crystal & case & theory & energy relative to the unstrained structure [meV per atom] & axial stress under uniaxial loading (tensile positive) [GPa] \\
\hline
3R-gallium selenide & +1.6% uniaxial deformation along [112̄0] & LDA & 1.638 & 1.394 \\